crystal	space group	system	functional	remark	result
Sr2CuO2I	No. 166	-	PET-OMAD-S (machine-learned potential)	-	volume per atom 23.2 Å^3/atom
MgNi5	No. 65	-	PBEsol	without LO-TO splitting	highest optical phonon frequency at Γ 362 cm^-1
Sn2Cu	No. 140	-	PET-OMat-S (machine-learned potential)	-	volume per atom 21.2 Å^3/atom
CuTe2S	No. 8	with the lattice vectors of AgTe2S	rVV10	-	N(E) within ~0.2 eV of EF 0.436 states/eV per atom; mean magnitude of the group velocity on the Fermi surface 4.316 10⁵ m/s
Ga2AlBSb4	No. 160	-	HSE06	doubtful: it includes the strain energy of another functional's geometry	E_form 0.02 eV/atom
Cu2InGaTe4	No. 82	-	r²SCAN+D3(BJ)	without LO-TO splitting	highest optical phonon frequency at Γ 270 cm^-1
Mg4HgO5	C2/m	-	PET-MAD-S 1.6 (machine-learned potential)	-	minimum optical phonon frequency ω_min at the Γ point (imaginary modes negative) 82.87 cm^-1; mean phonon thermal conductivity κph at a temperature of 300 K 3.862 W/mK; κl,avg (300 K, no isotope scattering) 3.898 W/mK
Ta4Pd3Pt3	No. 65	-	MACE-MPA-0 (machine-learned potential)	-	shear sound speed (polycrystalline) 2.032 km s⁻¹; Debye temperature from elastic wave velocities 268.3 K
Al3BN4	No. 215	biaxially strained by +0.5% in the (110) plane	LDA	-	E(ε) − E(0) 0.757 meV atom⁻¹; mean in-plane normal stress in the tension-positive convention 2.665 GPa
TiTe2Se	P21/m	-	HSE06+D3(BJ)	-	N(E) within ~0.4 eV of EF 0.183 states/eV per atom; alloy formation enthalpy from the P21/m parent compounds TiSe3 and TiTe3 -28.53 meV atom⁻¹
Fr6H2BrCl3	No. 8	biaxially strained by -1.5% in the (100) plane	HSE06	-	calculated electronic band gap 3.56 eV
PtCd2	No. 63	-	PET-OMAD-S (machine-learned potential)	-	bulk modulus K 121 GPa
TiHf3Mo2C3	No. 156	with the lattice vectors of TiNb3Mo2C3	PBEsol	-	N(E) within ~0.2 eV of EF 0.949 states/eV per atom
Hg4CdS5	I-4m2	-	PET-OMAD-S (machine-learned potential)	-	G_VRH 14.57 GPa; VRH-averaged elastic modulus E 40.38 GPa; c11 84.25 GPa; c12 38.78 GPa; c13 54.13 GPa; c33 68.13 GPa
KTlCu4Nb2S8	No. 6	biaxially strained by -2% in the (100) plane	HSE06	-	calculated smallest direct gap 2.500 eV
Ga3Al2Bi3Sb2	C2	+2.4% biaxial strain in the (001) plane	r2SCAN	-	minimum optical phonon frequency ω_min at the Γ point (imaginary modes negative) 55.20 cm^-1
Pd6FeCoAg4	No. 139	-	PBEsol+DMFT	not the ground state	largest paramagnetic-state d-shell local moment at long times 2.996 μB; maximum short-time (τ = 0) d-shell moment 3.103 μB
TiAuAl	No. 216	-	rev-vdW-DF2	-	volume per atom 18.7 Å^3/atom
ZrCoAs	F-43m	-1.2% biaxial strain in the (001) plane	r2SCAN	-	volume per atom 16.0 Å^3/atom
RuPt	No. 123	-	PBEsol	-	minimum optical phonon frequency ω_min at the Γ point (imaginary modes negative) 163.8 cm^-1
HfNb2Au	No. 123	-	PBEsol	without LO-TO splitting	highest optical phonon frequency at Γ 175 cm^-1
Ge4SSeTe2	No. 160	biaxially strained by -1.5% in the (0001) plane	vdW-DF-cx	doubtful: the gap is so narrow that the bands may be crossed or inverted	calculated electronic band gap 0.11 eV
HfTiMoPd	No. 216	-	PET-OMat-S (machine-learned potential)	without LO-TO splitting	highest optical phonon frequency at Γ 212 cm^-1
monoclinic Cu2SiS3	Cc	+5.4% shear strain between [010] and [100]	HSE06	-	minimum optical phonon frequency ω_min at the Γ point (imaginary modes negative) 62.92 cm^-1
BaCdCO3F2	No. 176	-	r2SCAN	-	E_form -2.50 eV/atom
Ir2SbAsSe2	No. 4	-0.75% axial strain in the [001] direction	HSE06	-	calculated smallest direct gap 2.119 eV
NiCu	No. 221	-	PET-OMat-S (machine-learned potential)	without LO-TO splitting	highest optical phonon frequency at Γ 265 cm^-1
ZrPdIn2	No. 123	-	PET-MAD-S 1.6 (machine-learned potential)	-	c44 68.38 GPa; Poisson's ratio (Hill) 0.319; speed of sound (longitudinal, polycrystalline) 4.212 km s⁻¹; shear sound speed (polycrystalline) 2.171 km s⁻¹; Debye temperature from elastic wave velocities 268.6 K
MgHg2Cl6	C2/m	-	LDA	-	calculated electronic band gap 2.12 eV
ScZnAsO	No. 129	-	PET-MAD-S 1.6 (machine-learned potential)	-	minimum optical phonon frequency ω_min at the Γ point (imaginary modes negative) 25.68 cm^-1
LaCo2Sb2	No. 69	-	PBEsol+SOC	-	magnetic moment 0.34 μB/atom
NbGeAs	P4/nmm	-	MACE-MPA-0 (machine-learned potential)	-	volume per atom 17.3 Å^3/atom